DFT results

Formula & Symmetry & Case & Method & Result \\
\hline
Y$_2$H$_2$SeS$_3$ & #6 & +0.75% uniaxial strain along [010] & optB88-vdW & volume 21.8 A^3/atom \\
MgGa2GeN4 & I-42m & -1% uniaxial strain along [001] & RS-DDH & calculated VBM–CBM gap 3.72 eV \\
LaY$_3$P$_4$ & #221 & - & PET-OMAD-S (machine-learned potential) & volume 23.4 A^3/atom \\
ordered Cd$_{0.2}$Zn$_{0.8}$S$_{0.2}$Te$_{0.8}$ & #44 & - & r²SCAN+rVV10 & volume 27.4 A^3/atom \\